Simulation summary

Q: What does r2SCAN+D4+SOC give for Bi substituting for Si (site 4 of 5) in Si4C (space group C2) (1 in 32)?
A: The substitution energy E_sub is 2.64 eV.

Task: estimate the DFT-r2SCAN result for a neutral Te vacancy defect (site 1 of 5) in rhombohedral ordered Mg0.8Cd0.2Te (space group #160) (30-atom cell, from the pure elements).
Answer: E_form 3.59 eV

Task: estimate the DFT (LDA) result for a (0 0 1) slab of monoclinic K2SCl6 (space group #12) (11.1 Å film).
Answer: calculated lowest direct band-gap energy E_dir 2.223 eV

Task: estimate the GW (G0W0@r2SCAN) result for triclinic SrGe2O5 (space group #2).
Answer: calculated bandgap 4.91 eV

Task: estimate the MACE-MPA-0 (machine-learned potential) result for tetragonal AgBiSb2Te4 (space group #139).
Answer: G_VRH 16.89 GPa, Hill Young's modulus EH 44.70 GPa, single-crystal elastic constant C11 96.93 GPa, single-crystal elastic constant C12 18.47 GPa, single-crystal elastic constant C13 14.58 GPa and single-crystal elastic constant C33 90.00 GPa

Q: What does SCAN+rVV10 give for monoclinic Mo2TiSe3Te3 (space group #8)?
A: The density of states within about 0.4 eV of the Fermi energy is 0.331 states/eV per atom.

Q: What does DFT (LDA) give for an O atom occupying a N lattice site (site 3 of 4) in orthorhombic Hf2CN (space group #25) (1 in 8)?
A: The density of states within about 0.4 eV of the Fermi energy is 0.204 states/eV per atom.

Task: estimate the DFT-r2SCAN result for a Rh atom occupying a Pd lattice site (4-fold site) in trigonal dipalladium silicide (Pd2Si) (space group #157) (1 in 18).
Answer: lattice constant a 6.433 Å, unit-cell edge length c 3.538 Å, average distance from the dopant site to its 4 nearest neighbors 2.361 Å and volumetric strain based on volume per atom -0.178 %

Q: What does DFT-PBEsol give for a Hf atom occupying a Sr lattice site (next to 4 P and 3 Pt) in orthorhombic Sr4Pt3P (space group #25) (1 in 16)?
A: The substitution energy E_sub is 0.81 eV.

Q: What does DFT-PBEsol give for a (1 1 0) slab of tetragonal Zr4CoPt (space group #124) (9.1 Å film)?
A: The work function Φ is 3.34 eV.

Q: What does DFT-PBEsol give for tetragonal ordered Hf0.75Zr0.25Fe (space group #123)?
A: The single-crystal elastic constant C44 is 61.88 GPa, the Poisson's ratio from the Hill-averaged bulk and shear moduli is 0.309, the longitudinal wave speed cL in a polycrystal is 4.982 km s⁻¹, the vt (polycrystal) is 2.620 km s⁻¹ and the elastic-constant Debye temperature TD is 354.0 K.

Q: What does DFT-r2SCAN give for a (1 1 0) slab of tetragonal Ir3PtAl4 (space group #123) (4.1 Å film)?
A: The density of states within about 0.2 eV of the Fermi energy is 0.539 states/eV per atom.

Task: estimate the DFT-PBEsol result for monoclinic NaTmS2O8 (space group #11).
Answer: total magnetic moment per atom 0.17 μ_B/atom

Q: What does DFT-PBEsol give for hexagonal lead sulphide (PbS) (space group #194)?
A: The calculated gap between the highest occupied and lowest unoccupied levels is 0.000 eV.

Task: estimate the PET-OMat-S (machine-learned potential) result for Co6Ga2Al4ZnIn (space group C2/m).
Answer: vt (polycrystal) 3.297 km s⁻¹ and elastic-constant Debye temperature TD 457.3 K

Task: estimate the r2SCAN+D3(BJ) result for a C atom occupying a N lattice site in orthorhombic Na5WNO4 (space group #36) (1 in 4).
Answer: total spin moment per cell 1 μ_B and largest atomic spin magnetic moment 0.403 μ_B